Calculated properties

compound, symmetry, case, theory, result
MgAl2Se4, I-42m, ε_biax = +3% in the (001) plane, r²SCAN, "strain energy Es 11.15 meV/atom; average in-plane normal stress (+ tensile, − compressive) 2.260 GPa"
Mg3Zn3S5Se, P3m1, -, r²SCAN, theoretical density 3.248 g/cc; average nearest-neighbor distance 2.374 angstrom; unit-cell parameter a 3.941 angstrom; lattice parameter c 19.32 angstrom; mean bond length between the Mg site and its 4 nearest neighbours 2.440 angstrom